Formula	Space group	Case	Functional	Remark	Result
fcc Al(100) capped with a thin melt-quenched TiN layer	-	layer areal density 44 atoms/nm², average of 2 samples, 128 Å² in-plane cell	r2SCAN + Boltzmann transport	this method missed its lab check; a learned potential made the layer; so thin a layer can crystallize, which makes the result depend on the cell	surface diffuseness 1 − p (0 = fully specular) 0.878; (ρ − ρ_bulk)·d per surface of a thick film 9.93 μΩ cm nm
zinc-blende GaAs	F-43m	Sb on Ga's site, charge +1, 1 unpaired electron, no free-carrier scattering	r2SCAN + T-matrix and Boltzmann transport	this method missed its lab check on dopants that give free carriers; the defect's scattering is probably a little low; leaves out scattering by the defect's spin or reorientation	defect concentration for a 10% reduction in lattice thermal conductivity at room temperature 2.9e+18 cm⁻³; defect concentration for a 50% reduction in lattice thermal conductivity at room temperature 7.9e+19 cm⁻³
Ag	Fm3̄m	(111) cleavage through a layer of substitutional Cu on Ag sites, 3.42 Cu atoms/nm² (1 per 4 primitive surface cells), charge-neutral supercell, cleaved between atomic layers 2.37 Å apart	r²SCAN	not checked against measurements	W_sep(with Cu) − W_sep(pure) per Cu atom for rigid cleavage 0.21 eV; critical cleavage stress σc for rigid separation 13.1 GPa; change in peak cohesive stress (σ_max − σ_max,pure)/σ_max,pure 7.2 %
aqueous cleavage of the Ti-N bond of Ti(NH2)3-NHTi(NH2)3 (a cluster model of a nitrogen-rich nitride of Ti) by water	-	hydrolysis pathway, in pure water, 3 extra water molecules treated explicitly	B3LYP-D4/C-PCM	this method missed its lab check; the metal has fewer neighbors than in many solids, so may react far more easily than its film; the metal may hold too few waters; ωB97M-V's barriers on metals are below measured ones; forms with a further bridge, which can be much lower, were left out	rise in G at 25 °C evaluated between the same two points as the ωB97M-V barrier 26.9 kJ/mol
single Co adatom on Co(0001) with a 3:1 Co:Ag mixed surface layer	-	-	r2SCAN+rVV10	this method missed its lab check on metal adatoms; the added element's arrangement is assumed	adsorption energy referenced to the isolated gas-phase atom (negative if bound) -4.323 eV
OH-terminated m-HfO₂(1̄11) (terminal OH: 2.3 nm⁻², bridging OH: 2.3 nm⁻²)	-	C atom (bonded to 3 H and C) of intact adsorbed EtOH, adsorbed at an areal density of 0.76/nm²	PBEsol ΔSCF on r2SCAN+rVV10 geometries	not checked against measurements	core-level C 1s binding-energy shift (relative to C bonded to 3 H and C in gaseous EtOH) -0.44 eV
gaseous IrI(CO)3	-	name: tricarbonyliodoiridium	ωB97X-D3(BJ)	-	Ir–I separation 2.614 angstrom; shortest Ir–C bond length (central atom to ligand) 1.873 angstrom; maximum Ir–C distance (central atom to ligand) 1.943 angstrom; smallest angle subtended at iridium by two bonded carbon atoms 93 degrees; maximum C–Ir–C valence angle 174 degrees; smallest carbon–iridium–iodine angle 87 degrees
one W atom on free-standing monolayer 1H-MoS2 with a vacancy of one Mo and all its six S neighbours	-	at the transition state for passing through	r2SCAN+rVV10	-	normal distance to the central plane of the 2D layer 0.02 angstrom; QTAIM charge of W 0.40 e; site-projected moment of W (Hirshfeld scheme) 0.00 μ_B; spin moment of the whole cell (N↑ − N↓) 0 μ_B; shortest W-S distance 2.21 angstrom; shortest W-Mo distance 2.82 angstrom